Computed values

| crystal | space group | case | functional | remark | result |
|---|---|---|---|---|---|
| Cs5Au3H | I4/mcm | - | DFT (r2SCAN) | - | phonon free energy at 50 K 13 meV per atom; phonon free energy at 100 K -2 meV per atom; phonon free energy at 200 K -48 meV per atom; phonon free energy at 298 K -105 meV per atom; phonon free energy at 600 K -323 meV per atom; phonon free energy at 1000 K -673 meV per atom |
| Sr3W2O9 | C2/c | W 4f7/2 core level | hybrid DFT (HSE06) | - | E_B measured from E_VBM 32.45 eV |
| Sc2AsTe | P63/mmc, No. 194 | - | DFT (r2SCAN) | - | ΔV_ZP/V_static 0.46 % of volume; mean atomic volume V_at (T = 300 K) 23.10 Å3/atom; ρ(300 K) 5.26 g cm⁻³; bulk modulus K_0 in the static approximation 79 GPa; bulk modulus B at 0 K 78 GPa; bulk modulus B at 300 K 76 GPa |
| Ba2Mn3As2O2 | I4/mmm, No. 139 | - | DFT (r2SCAN) | - | mean phonon frequency ⟨ω⟩ for Ba atoms 102 1/cm; mean phonon frequency ⟨ω⟩ for Mn atoms 174 1/cm; mean phonon frequency ⟨ω⟩ for As atoms 152 1/cm; mean phonon frequency ⟨ω⟩ for O atoms 292 1/cm |
| Ta3B4 | Immm, No. 71 | - | DFT (r2SCAN) | - | mean phonon frequency ⟨ω⟩ for Ta atoms 170 1/cm; mean phonon frequency ⟨ω⟩ for B atoms 600 1/cm |
| M'-fergusonite ErTaO4 | - | calculated at 600 K | DFT (r2SCAN) | - | cubic force at classical thermal amplitudes (% of harmonic) 20; percentage contribution of four-phonon processes to the scattering of heat-carrying phonons 10; percentage of κ_lat carried by phonon coherences 15 |
| LaCuZnP2 | P3m1, No. 156 | calculated at 300 K | DFT (r2SCAN) | - | 50% quantile of the κ_L-weighted phonon frequency distribution for a 100 nm grain size 70 1/cm; 90% quantile of the κ_L-weighted phonon frequency distribution for a 100 nm grain size 111 1/cm |
| AgCuAl2Se4 | I-42m, No. 121 | - | r2SCAN with spin–orbit coupling | The undoped crystal's own electrons and holes change the coefficient by 10 μV/K or more up to 10¹⁸ per cm³ at 900 K, and the second set's often at heavier doping and lower temperature too. Those values hang on the gap, and on giving electrons and holes the same relaxation time. r2SCAN usually makes a gap too narrow. HSE06 gives these bands a gap of 1.68 eV | thermoelectric power of the undoped crystal at 600 K -678 μV K⁻¹; thermoelectric power of the undoped crystal at 900 K -470 μV K⁻¹ |
| Ba3CaRhO6 | R-3c, No. 167 | - | PBEsol+U | - | ε_inf 5.83; ε_ionic 10.9; refractive index (RI) 2.41; Δn 0.067; sub-bandgap reflectance 0.172; optical polarizability 25.4 Å³ per formula unit |
| Al3RhS6 | R-3, No. 148 | - | DFT (r2SCAN) | - | ε_inf 9.59; ε_ionic 6.05; refractive index (RI) 3.10; Δn 0.491; sub-bandgap reflectance 0.262; optical polarizability 31.0 Å³ per formula unit |
| PrAlH6 | R-3m, No. 166 | hole carriers | hybrid DFT (HSE06) | - | peak relaxation-time-normalized power factor at 300 K 23 ×10¹⁰ W/(m K² s); peak relaxation-time-normalized power factor at 600 K 75 ×10¹⁰ W/(m K² s); peak relaxation-time-normalized power factor at 900 K 130 ×10¹⁰ W/(m K² s) |
| RhAsS | Pca21, No. 29 | - | DFT (r2SCAN) | - | volume 16 Å3/atom |